Computed values

At the PET-OMAD-S (machine-learned potential) level, BaCa2Mg in P4/mmm shows a lowest zone-center optical phonon frequency (negative if imaginary) of 57.37 1/cm.
At the revTPSS level, a free-standing 2D crystal of MoTe2 (molybdenum ditelluride) in P-6m2 (thickness 1 layer) shows a hole conductivity effective mass (directional harmonic mean) of 0.651 m_e.